Computed values

Q: What does r²SCAN give for Tb4YN3 (P63/mmc) (remark: 4f moments left out)?
A: The magnetic moment per atom is 0.00 μ_B/atom.

Q: What does r²SCANh give for TiPoO4 (C2/c)?
A: The magnetic moment per atom is 0.00 μ_B/atom.

Q: What does GGA-PBEsol give for SnInIr4Hf2 (P4/mmm, no. 123)?
A: The magnetic moment per atom is 0.00 μ_B/atom.

Task: estimate the r²SCAN+U result for FeLaBa2O6 (Fm-3m, no. 225).
Answer: magnetic moment per atom 0.00 μ_B/atom